{"formula": "orthorhombic Al₂NP", "sg": "Pmn2₁", "xc": "r2SCAN meta-GGA", "distance from aluminum to the furthest atom in its first coordination sphere [Å]": 2.021}
{"formula": "monoclinic Al₂Fe₂La₂C", "sg": "C2/m", "case": "+0.8% biaxial strain in the (001) plane", "xc": "r2SCAN meta-GGA", "distance from aluminum to the furthest atom in its first coordination sphere [Å]": 2.403, "strain perpendicular to the (001) plane [%]": -0.425}
{"formula": "Ga2AlB3N2P4", "sg": "Cm", "case": "-0.75% biaxial strain in the (001) plane", "xc": "HSE06 hybrid DFT", "distance from aluminum to the furthest atom in its first coordination sphere [Å]": 2.245, "strain perpendicular to the (001) plane [%]": 0.487}
{"formula": "orthorhombic Al₂GaScN₄", "sg": "Cmmm", "xc": "r2SCAN meta-GGA", "distance from aluminum to the furthest atom in its first coordination sphere [Å]": 2.115}
{"formula": "monoclinic AlBN₂", "sg": "Pc", "case": "+1.5% uniaxial strain along [001]", "xc": "r2SCAN+rVV10", "distance from aluminum to the furthest atom in its first coordination sphere [Å]": 1.946, "average transverse strain [%]": -0.354}
{"formula": "monoclinic Al₄AgZnAu₄Sr₂", "sg": "C2/m", "case": "at 2 GPa", "xc": "r2SCAN meta-GGA", "distance from aluminum to the furthest atom in its first coordination sphere [Å]": 2.831, "relative volume change [%]": -2.588}
{"formula": "orthorhombic Al₅P₄As", "sg": "Imm2", "case": "at 2 GPa", "xc": "r2SCAN meta-GGA", "distance from aluminum to the furthest atom in its first coordination sphere [Å]": 2.428, "relative volume change [%]": -2.150}
{"formula": "orthorhombic AlInSbBi", "sg": "Pmm2", "case": "-2.4% biaxial strain in the (010) plane", "xc": "r2SCAN meta-GGA", "distance from aluminum to the furthest atom in its first coordination sphere [Å]": 2.747, "strain perpendicular to the (010) plane [%]": 1.568}